Simulation summary

When monoclinic Na2Li2PtO4 in C2/m is calculated with mBEEF (remark: doubtful: the cell isn't fully relaxed), the E_form is -1.60 eV atom⁻¹.
When Cd3Hg3S2Se4 in P3m1 is calculated with r2SCAN+D3(BJ)-ATM, the E_form is -0.50 eV atom⁻¹.
We ran LDA on trigonal GaSnSb in P-3m1 and found that its E_form is -0.03 eV atom⁻¹.
We ran r²SCAN on cubic Cs4IF3 in Pm-3m and found that its E_form is -2.36 eV atom⁻¹.
We ran SOGGA11 on cubic RuRhInSn in F-43m and found that its E_form is -0.23 eV atom⁻¹.
We ran TM on tetragonal RuPt3Cu2Al6 in I4mm and found that its E_form is -0.66 eV atom⁻¹.
We ran r²SCAN on tetragonal Zr4Au3In in P4/mmm and found that its E_form is -0.50 eV atom⁻¹.
When Zr4Bi3AsSe4 in Cm is calculated with r²SCAN, the E_form is -0.98 eV atom⁻¹.
We ran HSE06 on tetragonal Ba2YO3F in P4/nmm and found that its E_form is -3.30 eV atom⁻¹.
We ran LDA on cubic ordered BaSi0.5Ge0.5O3 in Fm-3m (remark: doubtful: it includes the strain energy of another functional's geometry) and found that its E_form is -2.81 eV atom⁻¹.
When hexagonal CePdP in P63/mmc is calculated with AM05, the E_form is -1.20 eV atom⁻¹.
When orthorhombic Sr3GeO in Imma is calculated with PBEsol, the E_form is -1.49 eV atom⁻¹.